First-principles data

Task: estimate the PBE0-D3(BJ)//ωB97X-D3(BJ) result for dissociative electron attachment to gas-phase Ge2H4 yielding GeH2⁻ + GeH2 (parent molecule: digermene) (remark: not checked against measurements).
Answer: thermochemical threshold energy at 0 K 0.79 eV

Task: estimate the PBE0-D3(BJ)//ωB97X-D3(BJ) result for the gas-phase dissociative ionization e⁻ + Cu(dmap) → Cu⁺ + dmap + 2 e⁻ (dmap: 1-dimethylamino-2-propoxo) (remark: not checked against measurements).
Answer: thermochemical threshold energy at 0 K 10.77 eV

Task: estimate the CCSD(T)//ωB97X-D3(BJ) result for the gas-phase dissociative ionization e⁻ + Si(SiMe3)Cl2 → SiCl2 + SiMe3⁺ + 2 e⁻ (remark: not checked against measurements).
Answer: thermochemical threshold energy at 0 K 8.02 eV

Q: What does B2GP-PLYP-D3(BJ)//ωB97X-D3(BJ) give for the reaction LiCl(g) + e⁻ → Li⁺(g) + Cl⁻(g) + e⁻ (remark: not checked against measurements)?
A: The thermochemical threshold energy at 0 K is 6.65 eV.

Q: What does ωB97M-V//ωB97X-D3(BJ) give for the gas-phase dissociative ionization e⁻ + MoCl4(NCMe) → MoCl4 + MeCN⁺ + 2 e⁻ (NCMe: acetonitrile) (remark: not checked against measurements)?
A: The thermochemical threshold energy at 0 K is 12.68 eV.

Task: estimate the PBE0-D3(BJ)//ωB97X-D3(BJ) result for the gas-phase ion-pair formation e⁻ + TaOI2 → TaI2⁺ + O⁻ + e⁻ (remark: not checked against measurements).
Answer: thermochemical threshold energy at 0 K 13.92 eV

Q: What does r²SCAN-D4//ωB97X-D3(BJ) give for the PtF3 + F⁻ channel of DEA to gaseous PtF4 (remark: not checked against measurements)?
A: The thermochemical threshold energy at 0 K is 0.28 eV.

Q: What does r²SCAN-D4//ωB97X-D3(BJ) give for the gas-phase dissociative electron attachment e⁻ + BHMe2 → BHMe⁻ + CH3 (remark: not checked against measurements)?
A: The thermochemical threshold energy at 0 K is 4.32 eV.

Q: What does r²SCAN-D4//ωB97X-D3(BJ) give for the dissociative (e,2e) reaction of gas-phase SbF yielding Sb⁺ and atomic F (remark: not checked against measurements; an atom's spin-orbit lowering may be too small)?
A: The thermochemical threshold energy at 0 K is 13.08 eV.

Task: estimate the ωB97M-V//ωB97X-D3(BJ) result for the gas-phase dissociative ionization e⁻ + Sn(NCO)4 → Sn(NCO)3 + NCO⁺ + 2 e⁻ (remark: not checked against measurements).
Answer: thermochemical threshold energy at 0 K 15.24 eV

Q: What does PBE0-D3(BJ)//ωB97X-D3(BJ) give for the gas-phase dissociative electron attachment e⁻ + MgCl(OSiMe3) → Mg(OSiMe3) + Cl⁻ (remark: not checked against measurements)?
A: The thermochemical threshold energy at 0 K is 1.13 eV.

Q: What does r²SCAN-D4//ωB97X-D3(BJ) give for the gas-phase dissociative ionization e⁻ + InMe2(OH) → InMe2⁺ + OH + 2 e⁻ (remark: not checked against measurements)?
A: The thermochemical threshold energy at 0 K is 9.75 eV.